First-principles data

Task: estimate the optB88-vdW result for BaPbSn2O6 in Amm2, #38 (+3% (001) biaxial strain).
Answer: strain energy per atom 20.08 meV per atom and average in-plane normal stress (+ tensile, − compressive) 6.812 GPa

Task: estimate the MACE-MPA-0 (machine-learned potential) result for ordered MgS0.5Te0.5 in R3m, #160.
Answer: volume 29 Å3/atom